crystal & symmetry & system & functional & surface energy γ [J/m^2] \\
\hline
MnFe14Al & Cmmm, #65 & (111) surface & DFT (r2SCAN) & 2.37 \\
TiMnAs2 & P-3m1, #164 & (01-12) surface & DFT (r2SCAN) & 1.01 \\